Computed values

grain boundary diffusion of Te along the Σ5 (210)[001] symmetric tilt grain boundary in fcc Ag was studied in RPBE (remark: the same calculation in r2SCAN missed its lab check), where its segregation energy referenced to the solute's lowest-energy site in bulk Ag (negative values favor segregation) equals -0.47 eV.